First-principles data

Within r²SCAN, Y2MgHfS6 in P21/c is found to have a magnetic moment of 0.0 Bohr magnetons per atom.

LaCo4AlO3N in P4mm was studied in r²SCAN (remark: the magnetic order is undecided), where its magnetic moment equals 0.7 Bohr magnetons per atom.

Cs2VSe3 in C2/m was studied in r2SCAN+rVV10, where its magnetic moment equals 0.0 Bohr magnetons per atom.

(C16H17ONSe)(C16H17O2N) in P1 was studied in r2SCAN+D4, where its magnetic moment equals 0.0 Bohr magnetons per atom.

Within r2SCAN+rVV10, VMoO5 in P4/n is found to have a magnetic moment of 0.0 Bohr magnetons per atom.

SnSe in Cmcm was studied in HSE06+D3, where its magnetic moment equals 0.0 Bohr magnetons per atom.

Within HSE, Ag2BiIClF3 in P-1 is found to have a magnetic moment of 0.0 Bohr magnetons per atom.

RbScTe2 in R-3m was studied in r2SCAN+rVV10, where its magnetic moment equals 0.0 Bohr magnetons per atom.